Computed values

InWO4 (Cmmm) / GGA-PBEsol / bulk modulus 200 GPa
half-Heusler CoZrAs, (001) biaxial strain, ε$_{∥}$ = +2.4%, ε$_{⊥}$ = 0 / HSE (remark: without LO-TO splitting) / top optical phonon 242 cm-1